interstitial H in amorphous In-Ga-Zn oxide (In:Ga:Zn = 2:3:1) (mean over sites) was studied in HSE06 (relaxed in HSE06) + transition-state theory with r2SCAN prefactors (remark: a learned potential made the glass; not checked against measurements; in r2SCAN it would probably ionise first at some sites), where its log10(rate/s⁻¹) at T = 100 °C, metal-bound H hopping to another metal by the lowest-barrier path, charge -1 equals 1.0.